Simulation summary

interstitial H near the interface of Si3N4 on the polar faces of Al0.25Ga0.75N, 0.1 Å into the amorphous Si3N4 from interface 2, the N face, (000-1), of Al0.25Ga0.75N against Si3N4, bonded to 1 N at charge +1, bonded to 1 Si at charge -1
functional: r2SCAN meta-GGA
remark: one site in one model; one charge is only metastable; the H stays a proton, with its electrons on the stack's own atoms; the same calculation in HSE06 missed its lab check
(+1/0) charge transition level above the VBM of Al0.25Ga0.75N: 3.07 eV